DFT results

MgYAuCu (F-43m) / HSE03 / calculated band gap 0.00 eV
Pb5SnS4Se2 (P-3m1), under biaxial strain of -1.2% in the (11-20) plane / LC-ωPBE / calculated band gap 4.07 eV